Simulation summary

With r2SCAN+rVV10, we obtain for a platinum-on-palladium substitution (Pt_Pd) (13-fold site) in BaCa₄Pd₅ (#123) (1 in 20) a density of states within about 0.4 eV of the Fermi energy of 0.331 states/eV per atom. With PBEsol, we obtain for Nb12Ga6BC5 (P-31m) a density of states within about 0.4 eV of the Fermi energy of 0.389 states/eV per atom. Calculations on a tungsten-on-titanium substitution (W_Ti) in Ti₂Si₃ (#194) (1 in 16) with r2SCAN yield a density of states within about 0.4 eV of the Fermi energy of 0.518 states/eV per atom. Calculations on Sr₂IrPt₃Ge₄ (#115) with optPBE-vdW yield a density of states within about 0.4 eV of the Fermi energy of 0.464 states/eV per atom. Calculations on La₂Cu₂O₅ (#55) with HISS yield a density of states within about 0.4 eV of the Fermi energy of 0.182 states/eV per atom. With r2SCAN, we obtain for Co₂Pt₆Cu₅Ni₃ (#5) a density of states within about 0.4 eV of the Fermi energy of 0.788 states/eV per atom, a spin polarisation of the electronic states near the Fermi level of -52.06 % and a maximum site-projected spin moment of 2.133 μB. Calculations on a carbon-on-nitrogen substitution (C_N) (next to 4 Ti and 2 Zr) in ZrTi₂MoN₂ (#10) (1 in 8) with HSEsol yield a density of states within about 0.4 eV of the Fermi energy of 0.314 states/eV per atom. With PBEsol, we obtain for YScPd (#62) a density of states within about 0.4 eV of the Fermi energy of 1.069 states/eV per atom. With PBEsol, we obtain for Ti₈Sn (#139) a density of states within about 0.4 eV of the Fermi energy of 1.289 states/eV per atom. Calculations on a neutral indium vacancy defect (v_In) in BaAg₃In₄ (#123) (32-atom cell) with r2SCAN yield a density of states within about 0.4 eV of the Fermi energy of 0.430 states/eV per atom. Calculations on a silver-on-manganese substitution (Ag_Mn) in MnCo₂Sn (#225) (25% Ag) with optB88-vdW yield a density of states within about 0.4 eV of the Fermi energy of 0.667 states/eV per atom, a spin polarisation of the electronic states near the Fermi level of 7.19 %, a total magnetic moment per cell of 15.72 μB and a maximum site-projected spin moment of 3.081 μB. Calculations on a lanthanum-on-strontium substitution (La_Sr) (site 2 of 2) in Sr₃Cu₄As₄ (#164) (1 in 9) with PBEsol yield a density of states within about 0.4 eV of the Fermi energy of 0.351 states/eV per atom. With r2SCAN, we obtain for an oxygen-on-nitrogen substitution (O_N) in Co₃CdN (#221) (1 in 7) (remark: doubtful) a density of states within about 0.4 eV of the Fermi energy of 0.454 states/eV per atom. With rev-vdW-DF2, we obtain for AlTaSe₄ (#10) a density of states within about 0.4 eV of the Fermi energy of 0.234 states/eV per atom. Calculations on a neutral sulfur-on-selenium antisite defect (S_Se) in V₅Se₂S₂ (#12) (27-atom cell) with r2SCAN yield a density of states within about 0.4 eV of the Fermi energy of 0.651 states/eV per atom. With rVV10, we obtain for a vanadium-on-tantalum substitution in TaSnS₄ (#11) (1 in 4) a density of states within about 0.4 eV of the Fermi energy of 0.286 states/eV per atom, a spin polarisation of the electronic states near the Fermi level of 6.53 %, a total magnetic moment per cell of 1.523 μB and a maximum site-projected spin moment of 1.479 μB. With OFR2, we obtain for substitutional palladium (Pd_Fe) in bcc Fe (#229) (12.5% Pd) a density of states within about 0.4 eV of the Fermi energy of 0.720 states/eV per atom, a spin polarisation of the electronic states near the Fermi level of -44.36 %, a total magnetic moment per cell of 19.15 μB and a maximum site-projected spin moment of 2.771 μB. With revTPSS, we obtain for Ir8NbSn15 (F-43m) a density of states within about 0.4 eV of the Fermi energy of 0.399 states/eV per atom. With SCAN+rVV10, we obtain for MoRu₃Ge₄ (#146) a density of states within about 0.4 eV of the Fermi energy of 0.600 states/eV per atom. Calculations on WIr₈ (#139) with HSE06 yield a density of states within about 0.4 eV of the Fermi energy of 0.580 states/eV per atom. Calculations on CrRhNi2 (P4/mmm) with r2SCAN (remark: doubtful) yield a density of states within about 0.4 eV of the Fermi energy of 1.062 states/eV per atom, a spin polarisation of the electronic states near the Fermi level of 69.92 % and a maximum site-projected spin moment of 2.752 μB. Calculations on 1T-NbTe₂ with r2SCAN+D3(BJ) yield a density of states within about 0.4 eV of the Fermi energy of 0.576 states/eV per atom. With HISS, we obtain for a neutral vanadium vacancy defect (Va_V) in Ta₃TiVC₅ (#160) (40-atom cell) a density of states within about 0.4 eV of the Fermi energy of 0.235 states/eV per atom. With PBEsol, we obtain for a tin-on-gallium substitution (Sn_Ga) in Zr₃Ru₄Ga (#166) (1 in 4) a density of states within about 0.4 eV of the Fermi energy of 0.368 states/eV per atom.